* tetragonal Ga3PtBa (I4mm, No. 107), (101)-oriented surface, outermost layer half a plane of Ba, subsurface Ga and Pt and, on the other side, outermost layer half a plane of Ba, subsurface Ga and Ga: r2SCAN meta-GGA mean surface energy 0.89 J/m², mean tensile surface stress averaged over directions 1.3 N/m